Calculated properties

Q: What does r2SCAN give for alpha-Zr(HPO3)2 (P-3)?
A: The magnetic moment is 0.0 Bohr magnetons per atom.